| compound | system | method | remark | electron affinity [eV] |
|---|---|---|---|---|
| BiSbSeTe2 | isolated sheet, bilayer, 180° twist, Te on top of Se | PBE+D3(BJ) | doubtful | 5.09 |